According to DFT-PBEsol, Pd<sub>2</sub>Cu<sub>7</sub>(11-20) (P-31m) (6.8 Å slab) has a DOS near E<sub>F</sub> (about ±0.2 eV) of 0.416 states/eV per atom. According to DFT-PBEsol, CaZn<sub>2</sub>Sb<sub>2</sub>(10-11) (P-3m1) (13.6 Å slab) has an ionization energy of 3.93 eV. According to AM05, the (110) surface of Ru (Fm-3m) (12.0 Å film) has a DOS near E<sub>F</sub> (about ±0.2 eV) of 1.186 states/eV per atom. According to PET-OMAD-S (machine-learned potential), Mo<sub>3</sub>GeSi<sub>5</sub> (Imm2) has a Voigt–Reuss–Hill shear modulus of 152.8 GPa, a Young's modulus (Voigt–Reuss–Hill average) of 363.9 GPa, a polycrystalline Poisson's ratio ν (Hill average) of 0.191, a longitudinal wave speed c<sub>L</sub> in a polycrystal of 7.650 km s⁻¹, a polycrystalline shear wave velocity of 4.729 km s⁻¹ and a Debye temperature (elastic) of 651.7 K.